r²SCAN+rVV10 run on clean InP(110), reaction GaCl3(g) → GaCl2* + Cl* (dissociative adsorption; GaCl2 goes to the P atom and Cl to the In atom) at two bonded surface atoms (bare In and bare P), 1.47 nm² cell finished: Ga–P distance for the bond formed in the reaction, in the product = 2.23 angstrom, Cl–In distance for the bond formed in the reaction, in the product = 2.38 angstrom